DFT results

## Si surface vacancy on Si/Ti-terminated C49-TiSi2(001), ideal cut
RPBE + transition-state theory with r2SCAN vibrations results
remark: the same calculation in r2SCAN missed its lab check on pure metals' adatoms; this ideal face wouldn't be stable in equilibrium
base-10 logarithm of the defect diffusion coefficient (cm²/s) parallel to [100] at 300 °C: -9.4
log10 [δ_sD_s (cm³/s)] along [100], 100 °C, stoichiometric compound: -32.9
log10 [δ_sD_s (cm³/s)] along [100], 300 °C, stoichiometric compound: -24.9
log10 [δ_sD_s (cm³/s)] along [100], 400 °C, stoichiometric compound: -22.7

## the gas-phase reaction In(tfac)3 → In(tfac)2 + tfac, tfac: trifluoroacetylacetonato
a collision-limit estimate on PBE0-D3(BJ) results
remark: not checked against measurements
log10 of the upper limit to the high-pressure-limit rate constant (s⁻¹) at 200 °C: -19.0
log10 of the upper limit to the high-pressure-limit rate constant (s⁻¹) at 300 °C: -12.0
log10 of the upper limit to the high-pressure-limit rate constant (s⁻¹) at 400 °C: -7.0

## SiGe (F-43m) at 6.25% Ga occupancy of the Ge site (1.5×10²¹ Ga atoms per cm³), ordered alloy, periodic array of neutral dopants, at the undoped r2SCAN lattice, no spin-orbit coupling
r2SCAN meta-GGA results
remark: not checked against measurements
carrier group velocity at the Fermi surface divided by that of the pristine host band, corrected for the array's zone folding: 1
unfolded-band spectral weight at k_F: 86 %
site-projected band weight on Ga (Fermi surface): 7.9 %
projected weight of the undoped band on the atom to be replaced, at the Fermi surface: 3.7 %

## atomic Cl adsorbed on chlorinated monoclinic HfO2(-111), with 2.3 terminal Cl and 6.9 bridging Cl per nm², coverage 0.76 per nm²
rev-vdW-DF2//r2SCAN+rVV10 results
remark: not checked against measurements
binding energy to the surface (negative if bound): -0.66 eV
adsorption energy relative to ½ Cl2: 0.75 eV

## adsorbed Cu monomer on a pseudomorphic Ta double layer on W(110)
transition-state theory on PBEsol with r2SCAN+rVV10's prefactor results
remark: not checked against measurements; the added element's arrangement is assumed
Γ_hop per path in the easiest direction at 25 °C: 5e+06 s⁻¹
Γ_hop per path in the easiest direction at 100 °C: 6.1e+07 s⁻¹
Γ_hop per path in the easiest direction at 250 °C: 1.1e+09 s⁻¹
Γ_hop per path in the easiest direction at 400 °C: 5.1e+09 s⁻¹

## gas-phase dissociation SnH2Ph → SnH2 + Ph
PBE0-D3(BJ)//ωB97X-D3(BJ) results
remark: not checked against measurements
BDE(0 K): 2.17 eV

## gas-phase protolysis Cu(acac)2 + N2H4 → Cu(NH2NH)(acac) + Hacac, Hacac: acetylacetone (enol), acac: acetylacetonate
transition-state theory with Eckart tunneling on ωB97M-V//ωB97X-D3(BJ) results
remark: this method missed its lab check on rates
log₁₀ of the second-order rate constant (cm³ molecule⁻¹ s⁻¹) in the infinite-pressure limit at 100 °C: -21.9
log₁₀ of the second-order rate constant (cm³ molecule⁻¹ s⁻¹) in the infinite-pressure limit at 200 °C: -20.2
log₁₀ of the second-order rate constant (cm³ molecule⁻¹ s⁻¹) in the infinite-pressure limit at 300 °C: -19.1
log₁₀ of the second-order rate constant (cm³ molecule⁻¹ s⁻¹) in the infinite-pressure limit at 400 °C: -18.3

## iridium (Ir) (Fm-3m, #225), point defect Fe_Ir
optB86b-vdW on r2SCAN geometries results
magnetic moment on the Fe atom: 2.29 Bohr magnetons

## AlMe3 adsorbed on bare bixbyite Y2O3(111), coverage 0.52 per nm², intact
r2SCAN+rVV10 results
remark: not checked against measurements; counts from the monomer, though the vapour can be largely dimers
binding energy to the surface (negative if bound): -2.93 eV

## alpha-quartz silica (P3_221, #154), nearest-neighbor P_Si–S_O pair, charge -1, C1 symmetry, local vibrational mode: the highest of 2 found about its light atoms, mostly of atoms other than the defect's P, in a phonon gap
PBEsol at r2SCAN's lattice results
remark: its lab check passed, but had no case like this; further local modes may be missing
ω_harm: 949 cm-1

## TiAl3 (I4/mmm), N trapped at a vacancy of Ti
r2SCAN+rVV10 on rescaled r2SCAN geometries results
remark: not checked against measurements
log₁₀(N_vac/N_host) for a trapped N fraction of 0.5 at T = 100 °C: -3.1
log₁₀(N_vac/N_host) for a trapped N fraction of 0.5 at T = 400 °C: -2.1
log₁₀(N_vac/N_host) for a trapped N fraction of 0.5 at T = 800 °C: -1.7

## gaseous InFBr⁺, singlet, cation of: bromofluoroindium
ωB97X-D3(BJ) results
energy of zero-point vibrations: 0.078 eV